Compound; Case; Theory; Remark; Segregation energy from the same defect in bulk MoSi2 (negative if bound) [eV]
diffusion of the interstitial H along the coincidence interface of tetragonal MoSi2(110) with Ti-terminated TiN(111); surface cell ratio 4:9, misorientation 0.1°, ε1 = 0.9% and ε2 = 0.6% in TiN; RPBE; "the same calculation in r2SCAN missed its lab check; an idealized interface"; -1.23